Calculated properties

According to LDA, Hf3Ti2NbN6 in Amm2 has a mean density of states in a window of roughly ±0.4 eV centred on EF of 0.351 states/eV per atom. At the LDA level, Lu2CoRu5B4 in Cmmm, #65 shows a mean density of states in a window of roughly ±0.4 eV centred on EF of 0.648 states/eV per atom. According to PBE, HfTiV2O8 in C222, #21 has a mean density of states in a window of roughly ±0.4 eV centred on EF of 0.420 states/eV per atom, a spin polarisation in the vicinity of the Fermi level of 94.43 % and a largest on-site spin moment of 0.987 μB. According to PBEsol, TiRuSi in Pnma, #62 has a mean density of states in a window of roughly ±0.4 eV centred on EF of 0.592 states/eV per atom.